## WReC [No. 156]
r2SCAN results
total magnetic moment per atom: 0.00 μB per atom

## LiYGe [No. 189]
r2SCAN results
total magnetic moment per atom: 0.00 μB per atom

## ScZrBe2C2 [P-6m2]
r2SCAN results
total magnetic moment per atom: 0.00 μB per atom

## Bi4GaB11S24 [P1]
r2SCAN+rVV10 results
total magnetic moment per atom: 0.00 μB per atom